Cu5Si3 (P21/m) by DFT-r2SCAN → crystal density 6.11 g/cm3, decomposition energy ΔEd (compound minus competing phases) 57 meV per atom, cohesive energy Ec 4.19 eV/atom, DOS(EF) 0.22 per eV per atom
hexagonal DyFe3Co2 (P6/mmm), compare: mixture by RPBE (remark: 4f levels left out) → GGA-RPBE energy gap 0.00 eV
monoclinic Cu2SnPS4F (P21) by r2SCAN+rVV10 → crystal density 4.17 g/cm3, decomposition energy ΔEd (compound minus competing phases) 57 meV per atom, cohesive energy Ec 3.85 eV/atom
Sr3CaH6F2 (Pm) by DFT-r2SCAN → crystal density 3.33 g/cm3, decomposition energy ΔEd (compound minus competing phases) 22 meV per atom, cohesive energy Ec 3.47 eV/atom
PdScTe3 (Cmcm) by r2SCAN+rVV10 → mean atomic volume 28.7 Å³ per atom
tetragonal CuPtS2 (P-4m2) by r2SCAN+rVV10 → crystal density 7.54 g/cm3, decomposition energy ΔEd (compound minus competing phases) 20 meV per atom, cohesive energy Ec 4.49 eV/atom, DOS(EF) 0.42 per eV per atom
orthorhombic CoWN2 (Cmcm) by DFT-r2SCAN → maximum atomic magnetic moment μ_max 2.38 μB, magnetic polarization J 0.00 T, energy advantage of parallel spin alignment over the best alternative arrangement -10 meV per magnetic atom
ScMgPS (Pnma), (001) surface by r2SCAN+rVV10 → surface energy per unit area 1.00 J/m²